DFT (r2SCAN) gives the uranium oxide UO (#166) an enthalpy of formation of -2.56 eV atom⁻¹.